Simulation summary

Formula & Space group & Functional & Result \\
\hline
ordered Ge$_{0.75}$Sn$_{0.25}$ & C2/m, No. 12 & PET-OMat-S (machine-learned potential) & formation energy 0.04 eV per atom \\
B2NP & Cmm2 & GFN1-xTB (tight binding) & lowest optical phonon at the zone centre (negative if imaginary) -167.2 cm⁻¹ \\